Task: estimate the r²SCAN result for a regular Si-N bond near the nitrided SiO2/4H-SiC interface on the polar faces (0.3 Å into the amorphous SiO2 from interface 1, the Si face, (0001), of 4H-SiC against nitrided SiO2, total charge 0, reaction: Si-N + HF → Si-F + H-N) (remark: one path at one site in one model; an end point may not be fully relaxed; the path dips below its start; not checked against measurements).
Answer: E_IS − E(site⁰) − E(HF, gas) 0.46 eV

Q: What does r²SCAN+rVV10 give for an O vacancy near the interface of SiO2 on Si(001) (1.3 Å into the amorphous SiO2 from interface 1, total charge 0, reaction: Si-Si + HF → Si-F + H-Si) (remark: one path at one site in one model; not checked against measurements)?
A: The E_IS − E(site⁰) − E(HF, gas) is -0.21 eV, the transition-state energy relative to the isolated neutral site and gas-phase HF is 1.26 eV and the E_FS relative to neutral site + HF(g) is -1.67 eV.